Simulation summary

r2SCAN molecular dynamics run on Si2N2O, lattice O atom given an initial recoil energy, Si2N2O-type structure (a > b > c), 2 Si neighbours, 200 atoms, 0 K, knock-on launched ≈3° from [010], 74° off the nearest bonded-neighbour direction, 1.6 Å impact parameter with the Si atom 0.4 Å ahead, single 18.8 eV recoil finished: O–Si distance of closest approach in the simulation cell = 1.51 Å, minimum Si–Si distance reached in the cell = 2.27 Å